{"compound": "B-O bond-breaking reaction in wet etching of borosilicate glass (modeled as a B(OH)2-OSi(OH)3 cluster) by aqueous OH⁻", "system": "4 further explicit waters, etchant at 1 mol/L, associative path", "method": "ωB97M-V/SMD//B3LYP-D4", "remark": "this method missed its lab check; the change with temperature is unreliable", "effective activation Gibbs energy at 80 °C (maximum rise above the lowest preceding minimum, reactants included) [kJ mol⁻¹]": 40.8, "base-10 logarithm of the per-bond Eyring rate in s⁻¹ at 80 °C and an etchant concentration of 1 mol L⁻¹": 6.8}
{"compound": "the aqueous cleavage of the Si-N bond of SiF3-NHSiH3 (a cluster model of silicon nitride) by HF2⁻", "system": "6 further explicit waters, etchant at 1 mol/L, associative path", "method": "ωB97M-V/SMD//B3LYP-D4", "remark": "this method missed its lab check; the change with temperature is unreliable; rough, as its top isn't a saddle; ωB97M-V's Si-N barriers are far below those from measured etch rates", "effective activation Gibbs energy at 80 °C (maximum rise above the lowest preceding minimum, reactants included) [kJ mol⁻¹]": 41.4, "base-10 logarithm of the per-bond Eyring rate in s⁻¹ at 80 °C and an etchant concentration of 1 mol L⁻¹": 6.7}
{"compound": "B(NH2)2–NHB(NH2)2 cluster model of boron nitride with its B–N bond cleaved by acid hydrolysis with H3O⁺ in aqueous solution", "system": "3 further explicit waters, etchant at 1 mol/L, associative path", "method": "ωB97M-V/SMD//B3LYP-D4", "remark": "this method missed its lab check; the change with temperature is unreliable; probably overstates the barrier, as another protonated group would leave first", "effective activation Gibbs energy at 80 °C (maximum rise above the lowest preceding minimum, reactants included) [kJ mol⁻¹]": 50.3, "base-10 logarithm of the per-bond Eyring rate in s⁻¹ at 80 °C and an etchant concentration of 1 mol L⁻¹": 5.4, "effective activation Gibbs energy at 160 °C (maximum rise above the lowest preceding minimum, reactants included) [kJ mol⁻¹]": 52.3, "base-10 logarithm of the per-bond Eyring rate in s⁻¹ at 160 °C and an etchant concentration of 1 mol L⁻¹": 6.6}
{"compound": "Si-Si oxidation in the SiH(SiH3)2-SiH3 silicon cluster model by H2O2(aq)", "system": "6 further explicit waters, etchant at 1 mol/L, multistep oxidation", "method": "ωB97M-V/SMD//B3LYP-D4", "remark": "this method missed its lab check; the change with temperature is unreliable", "effective activation Gibbs energy at 80 °C (maximum rise above the lowest preceding minimum, reactants included) [kJ mol⁻¹]": 133.1, "base-10 logarithm of the per-bond Eyring rate in s⁻¹ at 80 °C and an etchant concentration of 1 mol L⁻¹": -6.8}
{"compound": "Si–N bond-breaking reaction of SiH(OH)2-NHSiH3 (a cluster representing silicon nitride) with F⁻ and NH4⁺ in water", "system": "3 further explicit waters, etchant at 1 mol/L, its parts already together, associative path", "method": "ωB97M-V/SMD//B3LYP-D4", "remark": "this method missed its lab check; the change with temperature is unreliable; ωB97M-V's Si-N barriers are far below those from measured etch rates", "effective activation Gibbs energy at 80 °C (maximum rise above the lowest preceding minimum, reactants included) [kJ mol⁻¹]": 69.6, "log10(k_Eyring/s⁻¹) per bond at 80 °C with 1 mol/L pre-associated etchant": 2.6}
{"compound": "MoO2(OH)–OMoO2OH + H2O (aqueous Mo–O cleavage, MoO3 cluster model)", "system": "1 further explicit water, in pure water, hydrolysis", "method": "ωB97M-V/SMD//B3LYP-D4", "remark": "this method missed its lab check; the change with temperature is unreliable; the metal has fewer neighbors than in many solids, so may react far more easily than its film; the metal may hold too few waters; ωB97M-V's barriers on metals are below measured ones; forms with a further bridge, which can be much lower, were left out", "effective activation Gibbs energy at 80 °C (maximum rise above the lowest preceding minimum, reactants included) [kJ mol⁻¹]": 45.6, "log10 k (Eyring, per bond, k in s⁻¹, 80 °C, pure water)": 6.1, "effective activation Gibbs energy at 160 °C (maximum rise above the lowest preceding minimum, reactants included) [kJ mol⁻¹]": 59.3, "log10 k (Eyring, per bond, k in s⁻¹, 160 °C, pure water)": 5.8}
{"compound": "Cl2-driven aqueous oxidation of Si-H in the Si(OSiH3)3-H model cluster of native silicon oxide", "system": "3 further explicit waters, etchant at 1 mol/L, one-step oxidation", "method": "ωB97M-V/SMD//B3LYP-D4", "remark": "this method missed its lab check; the change with temperature is unreliable", "effective activation Gibbs energy at 80 °C (maximum rise above the lowest preceding minimum, reactants included) [kJ mol⁻¹]": 62.6, "base-10 logarithm of the per-bond Eyring rate in s⁻¹ at 80 °C and an etchant concentration of 1 mol L⁻¹": 3.6}
{"compound": "Al-N bond breaking by HF(aq) in AlN modeled as an Al(NH2)2(NH3)-NHAl(NH2)2(NH3) cluster", "system": "3 further explicit waters, etchant at 1 mol/L, a path on which the metal first binds the new group", "method": "ωB97M-V/SMD//B3LYP-D4", "remark": "this method missed its lab check; the change with temperature is unreliable; the metal has fewer neighbors than in many solids, so may react far more easily than its film; the metal may hold too few waters; ωB97M-V's barriers on metals are below measured ones; forms with a further bridge, which can be much lower, were left out", "effective activation Gibbs energy at 80 °C (maximum rise above the lowest preceding minimum, reactants included) [kJ mol⁻¹]": 46.4, "base-10 logarithm of the per-bond Eyring rate in s⁻¹ at 80 °C and an etchant concentration of 1 mol L⁻¹": 6.0}
{"compound": "neutral hydrolysis in water of the Si–C linkage in SiF3–C2H5 (cluster model of a low-k film as made or after plasma exposure)", "system": "3 further explicit waters, in pure water, associative path", "method": "ωB97M-V/SMD//B3LYP-D4", "remark": "this method missed its lab check; the change with temperature is unreliable", "effective activation Gibbs energy at 80 °C (maximum rise above the lowest preceding minimum, reactants included) [kJ mol⁻¹]": 157.5, "log10 k (Eyring, per bond, k in s⁻¹, 80 °C, pure water)": -10.4, "effective activation Gibbs energy at 160 °C (maximum rise above the lowest preceding minimum, reactants included) [kJ mol⁻¹]": 171.0, "log10 k (Eyring, per bond, k in s⁻¹, 160 °C, pure water)": -7.7}
{"compound": "Sn-O bond breaking by H3PO4(aq) in SnO2 modeled as a Sn(OH)F2-OSn(OH)3 cluster", "system": "3 further explicit waters, etchant at 1 mol/L, a path on which the metal first binds the new group", "method": "ωB97M-V/SMD//B3LYP-D4", "remark": "this method missed its lab check; the change with temperature is unreliable; rough, as its top isn't a saddle; the metal has fewer neighbors than in many solids, so may react far more easily than its film; the metal may hold too few waters; ωB97M-V's barriers on metals are below measured ones; forms with a further bridge, which can be much lower, were left out", "effective activation Gibbs energy at 80 °C (maximum rise above the lowest preceding minimum, reactants included) [kJ mol⁻¹]": 50.4, "base-10 logarithm of the per-bond Eyring rate in s⁻¹ at 80 °C and an etchant concentration of 1 mol L⁻¹": 5.4, "effective activation Gibbs energy at 160 °C (maximum rise above the lowest preceding minimum, reactants included) [kJ mol⁻¹]": 50.8, "base-10 logarithm of the per-bond Eyring rate in s⁻¹ at 160 °C and an etchant concentration of 1 mol L⁻¹": 6.8}
{"compound": "cleavage of the Sc-O bond in Sc(OH)2(H2O)-OSi(OH)3 (a model cluster for Sc silicate) by aqueous HCl", "system": "3 further explicit waters, etchant at 1 mol/L, its parts already together, a path on which the metal first binds the new group", "method": "ωB97M-V/SMD//B3LYP-D4", "remark": "this method missed its lab check; the change with temperature is unreliable; the metal has fewer neighbors than in many solids, so may react far more easily than its film; the metal may hold too few waters; ωB97M-V's barriers on metals are below measured ones; forms with a further bridge, which can be much lower, were left out", "effective activation Gibbs energy at 80 °C (maximum rise above the lowest preceding minimum, reactants included) [kJ mol⁻¹]": 61.2, "log10(k_Eyring/s⁻¹) per bond at 80 °C with 1 mol/L pre-associated etchant": 3.8}
{"compound": "Si–N bond cleavage in the silicon nitride cluster model SiH(OH)2-NHSiH3 by HF with H3PO4 in aqueous solution", "system": "3 further explicit waters, etchant at 1 mol/L, its parts already together, associative path", "method": "ωB97M-V/SMD//B3LYP-D4", "remark": "this method missed its lab check; the change with temperature is unreliable; ωB97M-V's Si-N barriers are far below those from measured etch rates", "effective activation Gibbs energy at 80 °C (maximum rise above the lowest preceding minimum, reactants included) [kJ mol⁻¹]": 51.0, "log10(k_Eyring/s⁻¹) per bond at 80 °C with 1 mol/L pre-associated etchant": 5.3, "effective activation Gibbs energy at 160 °C (maximum rise above the lowest preceding minimum, reactants included) [kJ mol⁻¹]": 68.1, "log10(k_Eyring/s⁻¹) per bond at 160 °C with 1 mol/L pre-associated etchant": 4.7}
{"compound": "aqueous cleavage of the As-O bond of As(OH)2-OAs(OH)2 (a cluster model of the native oxide of a III-V compound of As) by OH⁻", "system": "3 further explicit waters, etchant at 1 mol/L, associative path", "method": "ωB97M-V/SMD//B3LYP-D4", "remark": "this method missed its lab check; the change with temperature is unreliable", "effective activation Gibbs energy at 80 °C (maximum rise above the lowest preceding minimum, reactants included) [kJ mol⁻¹]": 48.5, "base-10 logarithm of the per-bond Eyring rate in s⁻¹ at 80 °C and an etchant concentration of 1 mol L⁻¹": 5.7}